Within HSE12, a neutral B vacancy (site 2 of 3) in Al₂B₅N₇ (Cm) (42-atom cell) is found to have a calculated energy gap between occupied and unoccupied states of 2.097 eV, a net μ_spin per cell of 1 Bohr magnetons and a maximum spin magnetic moment on a single atom of 0.526 Bohr magnetons.

A neutral Ga vacancy (site 4 of 5) in Ga₅AlAs₅Sb (Pm) (24-atom cell) was studied in DFT-r2SCAN, where its calculated energy gap between occupied and unoccupied states equals 0.000 eV.

Ge on the Fe site in Cs₄Fe₂O₅ (C2/c) (1 in 8) was studied in HISS (remark: not the ground state), where its calculated energy gap between occupied and unoccupied states equals 2.399 eV, its net μ_spin per cell equals 34 Bohr magnetons and its maximum spin magnetic moment on a single atom equals 3.932 Bohr magnetons.

Within DFT-HSE06, Br on the Te site (site 3 of 3) in Ag₃PTe₄ (Pmn2₁) (12.5% Br) is found to have a calculated energy gap between occupied and unoccupied states of 0.000 eV.

Within optB88-vdW, Bi on the Se site (site 7 of 7) in Hf₃ZrSSe₇ (P3m1) (1 in 21) is found to have a calculated energy gap between occupied and unoccupied states of 0.000 eV.

ZnIn₁₃P₁₀As₄ (C2) was studied in DFT (LDA), where its calculated energy gap between occupied and unoccupied states equals 0.000 eV.

Within DFT-r2SCAN, Si substituting for N (6-fold site) in YZn3N3 (P63/mmc) (16.7% Si) is found to have a calculated energy gap between occupied and unoccupied states of 0.000 eV.

Bi on the Te site (site 1 of 5) in CdHg₇S₃Te₅ (P1) (1 in 10) was studied in DFT (LDA), where its calculated energy gap between occupied and unoccupied states equals 0.000 eV.